Formula; Symmetry; Method; Result
MgBa₂N₆C₆O₆; R-3; mBJ; average electron effective mass 2.00 m_0
LaCu₂NaSb₂; P-3m1; PET-OMAD-S (machine-learned potential); E_form -0.54 eV atom⁻¹